Simulation summary

At the r2SCAN+U level, monoclinic Ge2V2O7 (C2/c) shows a maximum on-site magnetic moment of 1.45 Bohr magnetons, a saturation magnetisation μ_0M_s of 0.00 T and a ferromagnetic stabilization energy relative to the lowest competing magnetic order of -3 meV per magnetic atom.

At the r²SCAN level, rhombohedral Y-Pd-Ag compound Y3PdAg (R3) shows a density ρ of 6.23 g/cc, a cohesive energy per atom of 4.34 eV atom⁻¹ and a total density of states (TDOS) at EF of 1.141 per eV per atom.

According to r²SCAN, the (110) face of cubic Ca-Pd-Cu compound CaPdCu4 (F-43m) has a work function Φ of 3.5 eV.

According to r2SCAN+rVV10, rhombohedral KSmTe2 (potassium samarium telluride) (R-3m) has a modulus of rigidity (G) of 20 GPa and an E of 49 GPa.

At the r²SCAN level, rhombohedral Ta3V6Hg2B16 (tantalum vanadium mercury boride) (R-3m) shows a volume per atom of 9 Å^3/atom.

According to r²SCAN, the (100) face of orthorhombic Mg2Nb5Ir5Zn3Sb2 (Imm2) has an E_surf of 1.9 J m⁻².

At the r²SCAN level, the (102) surface of Ti5Re3OsPd (P4/mmm) shows an E_surf of 2.9 J m⁻².

According to r2SCAN+rVV10, MgHg3Te4 (P-43m) has a net spin moment of 0.0 μB per atom.

According to r²SCAN, the (111) surface of Ba5Pt2Ga2O5 (P4/nmm) has an E_surf of 0.5 J m⁻².

According to r²SCAN, trigonal MgTiTeO6 (P312) has a volume per atom of 11 Å^3/atom.

At the r2SCAN+rVV10 level, the (100) face of tetragonal NaTl4In5Se10 (sodium thallium indium selenide) (I4/m) shows an ionization potential (IP) of 5.9 eV.

According to r2SCAN+rVV10, monoclinic CsMgSiTe3 (C2/m) has an enthalpy of formation of -0.8 eV atom⁻¹.

At the r²SCAN level, the (010) face of orthorhombic CaEu4C3P2 (Pnma) (remark: on (010), N next to Eu, H to Eu and P) shows a dissociation barrier of adsorbed NH3 (r2SCAN) of 0.52 eV and a r2SCAN transition-state energy for NH3 dissociation of -0.62 eV.

At the r2SCAN+rVV10 level, cubic Cd3ZnSe4 (cadmium zinc selenide) (P-43m) shows a net spin moment of 0.0 μB per atom.

According to r²SCAN, the (331) face of cubic Ti-Ir compound TiIr7 (Fm-3m) has an E_surf of 3.0 J m⁻².

According to r²SCAN, monoclinic Ni5As3 (nickel arsenide) (C2/c) has a compression modulus of 145 GPa.